PrPdH4 (Cmcm) by HSE06 => formation energy from the elements -0.54 eV per atom
MgMnSiO₄ olivine by r2SCAN+U => formation energy from the elements -2.85 eV per atom
Li₄Co₃Sn₃Sb₂O₁₆ (Cm) by r2SCAN+U+rVV10 => formation energy from the elements -1.82 eV per atom
In3Te2 (R-3m) by r²SCAN => formation energy from the elements -0.35 eV per atom